Computed values

revPBE run on hexagonal indium monoselenide (InSe) (P63/mmc, no. 194) finished: density of states N(E) averaged over approximately E_F ± 0.2 eV = 0.343 states/eV per atom
r2SCAN+rVV10 run on hexagonal ReMoTe4 (P-6m2, no. 187) finished: density of states N(E) averaged over approximately E_F ± 0.2 eV = 0.332 states/eV per atom, degree of spin polarisation around E_F = 74.51 %, largest local spin magnetic moment μ_spin = 1.022 μB
GGA-PBEsol run on Ag4PdNiSn2 (Pm), -2% biaxial strain in the (001) plane finished: density of states N(E) averaged over approximately E_F ± 0.2 eV = 0.409 states/eV per atom, strain energy = 5.714 meV atom⁻¹, average in-plane normal stress (+ tensile, − compressive) = -2.405 GPa
GGA-PBE run on PtNiGeSi (P4mm) finished: density of states N(E) averaged over approximately E_F ± 0.2 eV = 0.287 states/eV per atom, mean Fermi speed = 5.968 10⁵ m/s